m-zirconium dioxide, interstitial carbon atom (C_i), total magnetization (μB): 0 for q = +2, 1 for q = +1
functional: HISS + one-dimensional multiphonon theory with HSE06 coupling
remark: one charge is never the lowest (negative U); the host also self-traps holes; depends on where the coupling is taken; such values missed their lab check badly, and real capture can be far faster
direct NMP hole capture cross section, 300 K, charge state +1: 1.1e-24 cm²

3C-SiC [F-43m], Co on Si's site, net spin 3 μB at charge 0 and 4 μB at charge -1, in a metastable form at charge 0
functional: r2SCAN + one-dimensional multiphonon theory with HSE06 coupling
remark: a lower electronic state was found; the spin is unsure; the carrier changes its orbital on the way; from an extrapolated curve; other routes probably dominate; such values missed their lab check badly, and real capture can be far faster
direct nonradiative multiphonon electron capture cross section at T = 300 K, initial charge state 0: 1.5e-17 cm²
direct NMP hole capture cross section, 300 K, charge state -1: 1.3e-15 cm²

HfZrO4 [Pc], Si on Hf's site next to a vacancy of O, on the O site with 2 Hf + 1 Zr neighbours at a mean 2.11 Å, net spin 0 μB at charge +2 and 1 μB at charge +1
functional: HISS + one-dimensional multiphonon theory with HSE06 coupling
remark: one charge is never the lowest (negative U); from an extrapolated curve; near or past the s-wave limit, so it only shows fast capture; such values missed their lab check badly, and real capture can be far faster
direct nonradiative multiphonon electron capture cross section at T = 300 K, initial charge state +2: 2.8e-13 cm²

wurtzite gallium nitride [#186], manganese-germanium pair (MnGa–GeGa), total magnetization (μB): 4 for q = +1, 5 for q = 0
functional: DD-r2SCAN + one-dimensional multiphonon theory with HSE06 coupling
remark: other routes probably dominate; such values missed their lab check badly, and real capture can be far faster
direct nonradiative multiphonon electron capture cross section at T = 300 K, initial charge state +1: 2.9e-22 cm²